Simulation summary

The reaction GeH4(g) → GeH3* + H* (dissociative adsorption; GeH3 goes to the C atom and H to the Si atom) at an atom of a step's edge and a top atom bonded to it (bare C and bare Si) on 4H-SiC(0001) with bilayer-height steps and H termination away from the reaction site (2.62 nm² cell) was studied in transition-state theory on ωB97M-V//r2SCAN+rVV10 (remark: r2SCAN+rVV10 missed its lab check on barriers), where its base-10 logarithm of the per-site rate (s⁻¹, per free site) of barrier crossing from the gas at 1 Torr and 1100 °C equals 3.0, its base-10 logarithm of the per-site rate (s⁻¹, per free site) of barrier crossing from the gas at 1 Torr and 1350 °C equals 3.0, its base-10 logarithm of the per-site rate (s⁻¹, per free site) of barrier crossing from the gas at 1 Torr and 1600 °C equals 3.1, its log10 of the rate constant in s⁻¹ from the adsorbed state at 1100 °C equals 10.6 and its log10 of the rate constant in s⁻¹ from the adsorbed state at 1350 °C equals 10.8.
Pca2₁ ZrO₂ with 3.12% Sr on cation sites, compensated by vacancies on 1.56% of O sites ((111) film at +3% biaxial strain, one quasi-random Zr31SrO63 cell, lowest unconstrained path found for polarization reversal in 32 formula units) was studied in LDA (remark: not checked against measurements), where its energy barrier for polarization reversal equals 11.6 meV per formula unit.
The etch reaction ZnF2(s) + pyridine(g) → ZnF2(py)(g) (py = pyridine) of bulk crystalline ZnF₂ (P42/mnm) was studied in rev-vdW-DF2//r2SCAN+rVV10 (remark: only r2SCAN+rVV10 has a lab check's verdict), where its energy change of the overall reaction per etched atom equals 1.14 eV.
Within DD-RSH-CAM, Si on S's site in wurtzite CdS (P63mc) (remark: a charge may not be stable) is found to have a trap level Et − Ev (-/2-) of 2.69 eV and a trap depth Ec − Et (-/2-) of 0.12 eV.